Calculated properties

Cs$_2$CrOBr$_5$ (#107) by GGA-PBEsol → net spin moment 0.11 Bohr magnetons per atom
Co$_7$Ge$_3$Si (#187) by SevenNet-l3i5 (machine-learned potential) → frequency of the lowest Γ-point optical mode (negative values denote imaginary frequencies) -31.63 cm⁻¹